Computed values

clean (-111) surface of monoclinic HfO2, one impact of a neutral 25 eV Kr atom, incident along the normal, aimed at a point 0.1 Å from the highest Hf atom, on a line that passes 1.69 Å from O at the top and 0.10 Å from Hf 0.9 Å below the top, slab at 0 K, depths below the host's highest atom, negative above it | r²SCAN molecular dynamics (remark: the total energy wasn't well conserved; one trajectory, not a mean) | kinetic energy (KE) of the bombarding particle after 1.3 fs 25.03 eV | kinetic energy (KE) of the bombarding particle after 9.8 fs 25.05 eV | kinetic energy (KE) of the bombarding particle after 18.4 fs 24.96 eV | kinetic energy (KE) of the bombarding particle after 27 fs 24.02 eV | kinetic energy (KE) of the bombarding particle after 35.7 fs 17.70 eV | kinetic energy (KE) of the bombarding particle after 43.3 fs 3.04 eV